{"formula": "trigonal ordered HgS0.8Te0.2", "sg": "P3m1, no. 156", "xc": "MACE-MPA-0 (machine-learned potential)", "bulk modulus K [GPa]": 43}
{"formula": "monoclinic Nb10SnPb", "sg": "C2/m, no. 12", "case": "-0.75% uniaxial strain along [100]", "xc": "HSE06", "D(E) averaged from about 0.4 eV below to about 0.4 eV above E_F [states/eV per atom]": 0.622, "strain energy [meV atom⁻¹]": 0.591, "applied uniaxial stress (σ > 0 for tension) [GPa]": -1.168}
{"formula": "tetragonal Cs2WOCl5", "sg": "I4mm, no. 107", "xc": "HSE06", "formation energy per atom [eV atom⁻¹]": -1.7}
{"formula": "Y3Ga5O4", "sg": "C2", "xc": "r2SCAN", "formation energy per atom [eV atom⁻¹]": -1.7}
{"formula": "monoclinic CaMg3Se4", "sg": "Cm, no. 8", "case": "-2.4% uniaxial strain along [010]", "xc": "HSE06", "calculated energy gap [eV]": 3.5}
{"formula": "tetragonal Y2LuInO", "sg": "P4/mmm, no. 123", "xc": "HSEsol", "calculated energy gap [eV]": 0.0}
{"formula": "BiAuOSe", "sg": "Cmme", "xc": "LDA (VWN)", "D(E) averaged from about 0.2 eV below to about 0.2 eV above E_F [states/eV per atom]": 0.033}
{"formula": "cubic TiSe", "sg": "Pm-3m, no. 221", "xc": "r2SCAN", "calculated energy gap [eV]": 0.0}
{"formula": "KN3", "sg": "R-3m", "xc": "MVS", "calculated energy gap [eV]": 5.3}
{"formula": "orthorhombic ordered Hg0.25Zn0.75Te", "sg": "Pmm2, no. 25", "xc": "PBEsol", "Debye temperature from elastic constants [K]": 195.5}
{"formula": "monoclinic CuAlGaS3Br", "sg": "Cm, no. 8", "case": "+1.5% shear strain between [001] and [010]", "xc": "r2SCAN", "remark": "without LO-TO splitting", "highest optical phonon frequency at Γ [cm⁻¹]": 456}
{"formula": "TaAu", "sg": "P4/nmm", "case": "on the lattice of TaPt", "xc": "r2SCAN", "mean nearest-neighbour distance [angstrom]": 2.776, "mean distance between the gold site and the 14 closest atoms [angstrom]": 2.975}